Computed values

BiSbSe3, sheet
functional: PBE
conduction band minimum below the vacuum level: 5.01 eV

TaSeSI2, sheet
functional: PBEsol
conduction band minimum below the vacuum level: 3.63 eV

chalcopyrite LiInTe2 [I-42d], (110) surface, 6.9 Å film
functional: PBE
conduction band minimum below the vacuum level: 3.82 eV

r-BN [R3m], sheet, 3 layers
functional: MS2
remark: doubtful
conduction band minimum below the vacuum level: 1.04 eV
lab value: BN (cubic, F-43m): electron affinity -0.3 eV

ordered GeTe0.5Se0.5, atomically thin sheet
functional: PBEsol
conduction band minimum below the vacuum level: 3.43 eV

BiInSb2Te6 [Cm], atomically thin sheet, thickness of 2 layers
functional: LDA
remark: doubtful
conduction band minimum below the vacuum level: 4.84 eV

(110)-oriented rocksalt BaS surface [Fm-3m], t_film = 20.2 Å
functional: PBE+D3(BJ)
conduction band minimum below the vacuum level: 2.14 eV
lab value: BaS (cubic, Fm-3m): electron affinity 0.84 eV (800 K)

(001)-oriented ordered Hf0.5Ti0.5O2 surface [C2/m], t_film = 14.5 Å
functional: PBEsol
conduction band minimum below the vacuum level: 3.93 eV

HfSiSe [P4/nmm], (100) surface, 3.6 Å film
functional: PBEsol
conduction band minimum below the vacuum level: 4.83 eV

ZnSnSb2 [I-42d], (110) surface, 4.5 Å film
functional: rev-vdW-DF2
conduction band minimum below the vacuum level: 4.29 eV

(001)-oriented α-F2Pb surface [Pnma], t_film = 11.5 Å
functional: HSE06@PBE
conduction band minimum below the vacuum level: 1.72 eV

AuBr, sheet
functional: PBEsol
conduction band minimum below the vacuum level: 3.24 eV

Cs2SnI6 [Fm-3m], (111) surface, 6.7 Å film
functional: PBE
conduction band minimum below the vacuum level: 5.17 eV

Al4In2S2Se3Te, atomically thin sheet
functional: LDA
remark: doubtful
conduction band minimum below the vacuum level: 4.17 eV

(11-20)-oriented Hf2NiPtSn2 surface [R3m], t_film = 4.4 Å
functional: PW91
conduction band minimum below the vacuum level: 3.66 eV

GeSiO4 [C2], (001) surface, 19.0 Å film
functional: SCAN
conduction band minimum below the vacuum level: 4.82 eV